When the neutral point defect V<sub>Ca</sub> (site 2 of 2) in Ca<sub>3</sub>Pd<sub>4</sub>Al<sub>4</sub> [I-42m] (33-atom supercell, elemental reference states) is calculated with SCAN+rVV10 (remark: doubtful: it includes the strain energy of another functional's geometry), the formation energy is 2.98 eV.
When a neutral O vacancy (site 10 of 12) in W2CrTeO12 [P1] (32-atom cell, from the pure elements) is calculated with PBEsol, the formation energy is 1.74 eV.
When the neutral point defect Nb<sub>Ni</sub> (site 1 of 2) in NbNi<sub>2</sub> [P6<sub>3</sub>/mmc] (Ni-rich limit, 36-atom supercell) is calculated with PBEsol, the formation energy is 1.05 eV.
When the neutral point defect S<sub>i</sub> in SrS<sub>2</sub> [C2/c] (Sr-rich limit, 24-atom supercell) is calculated with LDA (remark: doubtful: it includes the strain energy of another functional's geometry), the formation energy is 2.80 eV.
We ran r2SCAN on the neutral point defect B<sub>i</sub> in CrB<sub>2</sub> [P6<sub>3</sub>/mmc] (Cr-rich limit, 48-atom supercell) and found that its formation energy is 2.17 eV.
We ran LDA on the neutral point defect V<sub>P</sub> (site 2 of 4) in ordered In<sub>0.625</sub>Ga<sub>0.375</sub>P<sub>0.5</sub>As<sub>0.5</sub> [R3m] (48-atom supercell, elemental reference states) (remark: doubtful: it includes the strain energy of another functional's geometry) and found that its formation energy is 2.91 eV.
When the neutral point defect V<sub>Zr</sub> in Hf<sub>3</sub>Zr<sub>3</sub>NiSb<sub>2</sub> [P31m] (27-atom supercell, elemental reference states) is calculated with r2SCAN+SOC (remark: doubtful: it includes the strain energy of another functional's geometry), the formation energy is 3.12 eV.
When a neutral Al vacancy (site 2 of 3) in NbRu5NiAl5 [I-4m2] (24-atom cell, from the pure elements) is calculated with HSE06 (remark: doubtful: it includes the strain energy of another functional's geometry), the formation energy is 4.80 eV.
When a neutral As-on-P antisite (site 1 of 2) in Al3BP2As2 [R3m] (32-atom cell, from the pure elements) is calculated with GAM (remark: doubtful: it includes the strain energy of another functional's geometry), the formation energy is 0.58 eV.
We ran LAK on the neutral point defect B<sub>i</sub> in SrRhSn [P4/nmm] (24-atom supercell, elemental reference states) (remark: doubtful: it includes the strain energy of another functional's geometry) and found that its formation energy is 1.20 eV.
When the neutral point defect V<sub>Al</sub> in Ti<sub>2</sub>IrRhNi<sub>2</sub>Al<sub>2</sub> [P-4m2] (32-atom supercell, elemental reference states) is calculated with r2SCAN, the formation energy is 3.02 eV.
We ran PBEsol on the neutral point defect H<sub>i</sub> in Cs<sub>3</sub>Ag<sub>3</sub>P<sub>2</sub> [R-3m] (32-atom supercell, elemental reference states) (remark: doubtful) and found that its formation energy is 0.90 eV.
We ran r2SCAN on the neutral point defect Ge<sub>S</sub> (site 7 of 9) in ordered Sn<sub>0.8</sub>Ge<sub>0.2</sub>S<sub>0.9</sub>Se<sub>0.1</sub> [P1] (40-atom supercell, elemental reference states) (remark: doubtful: it includes the strain energy of another functional's geometry) and found that its formation energy is 1.70 eV.
We ran PBEsol on the neutral point defect V<sub>In</sub> in ZrAuInSn [Pmmm] (32-atom supercell, elemental reference states) and found that its formation energy is 0.58 eV.
We ran PBEsol on the neutral point defect O<sub>i</sub> in Li<sub>3</sub>BaNb<sub>4</sub>O<sub>12</sub> [Im-3] (40-atom supercell, elemental reference states) and found that its formation energy is -0.82 eV.
When the neutral point defect Fe<sub>Zn</sub> in WFe<sub>4</sub>Zn [F-43m] (24-atom supercell, elemental reference states) is calculated with HSE06 (remark: doubtful: it includes the strain energy of another functional's geometry), the formation energy is -0.43 eV.